According to r2SCAN+rVV10, Au on Hf's site in 1T-HfS2 (P-3m1) (remark: the spin is unsure; a lower state may be missing) has a N_unpaired (q = -3) of 0.0.

According to DFT-r2SCAN, the Cᵢ defect in cubic ordered In₀.₂₅Al₀.₇₅P (P4̄3m, No. 215) (chemically ordered alloy) (remark: the spin is unsure; a lower state may be missing) has a N_unpaired (q = +2) of 0.0, a N_unpaired (q = +1) of 1, a N_unpaired (q = 0) of 0.0, a N_unpaired (q = -1) of 1, a local magnetic moment on the C atom in charge state +1, within its PAW sphere of 0.34 μB and a local magnetic moment on the C atom in charge state -1, within its PAW sphere of 0.33 μB.

At the DFT-r2SCAN level, the As_O defect in tetragonal BTO (1b site, CN = 2 (Ti), d_avg = 2.05 Å) (remark: the perfect host is probably unstable at 0 K; the spin is unsure) shows a N_unpaired (q = +7) of 0.0.

At the DFT-r2SCAN level, Zn on Si's site in ZrSiO4 (I41/amd) (remark: the spin is unsure) shows a N_unpaired (q = 0) of 2, a N_unpaired (q = -1) of 1 and a N_unpaired (q = -2) of 0.0.

At the DFT-r2SCAN level, Cr on Al's site in Al7BN8 (Cm) (an ordered alloy, on the 4b site with 4 N neighbours at a mean 1.90 Å) shows a N_unpaired (q = +3) of 0.0, a N_unpaired (q = +2) of 1, a N_unpaired (q = +1) of 2, a N_unpaired (q = 0) of 3, a N_unpaired (q = -1) of 4 and a local magnetic moment on the Cr atom in charge state +2, within its PAW sphere of 1.00 μB.

At the DFT-r2SCAN level, the Mn_Si defect in orthorhombic silicon carbodiimide nitride (Si₂CN₄) (Aea2, No. 41) shows a N_unpaired (q = +1) of 2, a N_unpaired (q = 0) of 3, a N_unpaired (q = -1) of 4, a N_unpaired (q = -2) of 5, a local magnetic moment on the Mn atom in charge state +1, within its PAW sphere of 1.82 μB and a local magnetic moment on the Mn atom in charge state 0, within its PAW sphere of 2.74 μB.

According to DFT-r2SCAN, the Ptᵢ defect in wurtzite indium(III) nitride (P6₃mc, No. 186) (remark: the spin is unsure; a lower state may be missing) has a N_unpaired (q = +2) of 0.0, a N_unpaired (q = +1) of 1 and a local magnetic moment on the Pt atom in charge state +1, within its PAW sphere of 0.31 μB.

At the r2SCAN+rVV10 level, the K_Cd defect in wurtzite cadmium sulphide (P6₃mc, No. 186) shows a N_unpaired (q = +1) of 0.0, a N_unpaired (q = 0) of 1 and a N_unpaired (q = -1) of 0.0.

At the DFT-r2SCAN level, the Sr_Ga defect in monoclinic ordered Ga₀.₁₂₅Al₀.₈₇₅N (Cm, No. 8) (chemically ordered alloy) shows a N_unpaired (q = 0) of 1 and a N_unpaired (q = -1) of 0.0.

According to DFT-r2SCAN, Br on O's site in wurtzite BeO (P63mc) has a N_unpaired (q = +1) of 0.0, a N_unpaired (q = 0) of 1, a N_unpaired (q = -1) of 0.0 and a local magnetic moment on the Br atom in charge state 0, within its PAW sphere of 0.00 μB.

At the r2SCAN+rVV10 level, the Coᵢ defect in 2H-molybdenum diselenide (remark: a lower state may be missing) shows a N_unpaired (q = +1) of 2, a N_unpaired (q = 0) of 1, a N_unpaired (q = -1) of 0.0, a local magnetic moment on the Co atom in charge state +1, within its PAW sphere of 1.66 μB and a local magnetic moment on the Co atom in charge state 0, within its PAW sphere of 0.93 μB.

According to DFT-r2SCAN, the Na_Ga defect in cubic ordered Ga₀.₇₅Al₀.₂₅P (P4̄3m, No. 215) (chemically ordered alloy) (remark: the spin is unsure) has a N_unpaired (q = +1) of 3, a N_unpaired (q = 0) of 2, a N_unpaired (q = -1) of 1, a N_unpaired (q = -2) of 0.0, a local magnetic moment on the Na atom in charge state +1, within its PAW sphere of 0.03 μB and a local magnetic moment on the Na atom in charge state 0, within its PAW sphere of 0.02 μB.